First-principles data

crystal & symmetry & case & functional & remark & shortest interatomic distance d$_{min}$ [angstrom] \\
\hline
MgY$_2$Te$_4$ & C2/m & - & HSE06 & - & 2.910 \\
Sc3Zn4Al2 & C2/m & - & r2SCAN & - & 2.498 \\
Mo$_2$AsS$_2$ & P2$_1$/m & - & r2SCAN & - & 2.337 \\
Ru$_3$Pt$_2$Ag & Cm & - & r2SCAN & - & 2.574 \\
ordered Sn$_{0.5}$Ge$_{0.5}$O$_2$ & C2/m & - & HSE06 & - & 1.846 \\
fergusonite lanthanum niobate & C2/c & - & HSE06 & - & 1.840 \\
CsAuClF$_2$ & C2/m & - & r2SCAN & - & 1.936 \\
ordered InGaS$_{0.5}$Te$_{2.5}$ & Cm & - & HSE06 & - & 2.516 \\
SrCa5S6 & C2/m & - & HSE06 & - & 2.815 \\
TiMoTaC$_3$ & C2/m & - & r2SCAN & - & 2.172 \\
CuNiO$_2$ & C2/m & - & r2SCAN & doubtful & 1.965 \\
Sr$_3$Cd$_2$P$_4$(010) & C2/m & 6.4-Å-thick slab & r2SCAN & doubtful: the cells may differ in a second way, such as a distortion that only some of them made, so their differences needn't come from the stated change & 2.092 \\
Co$_2$Pd$_3$Ni$_4$ & C2/m & - & r2SCAN & - & 2.450 \\
Fe$_5$Pt$_4$Pd & P2/m & - & PBEsol & - & 2.637 \\
LiPoO$_2$Br & P2$_1$/m & - & HSE06 & - & 1.915 \\